Simulation summary

Crystal  Symmetry  Case  Functional  Formation energy from the elements [eV atom⁻¹]
Ta0.25Y0.75B2  P6/mmm  random alloy  r2SCAN meta-GGA  -0.67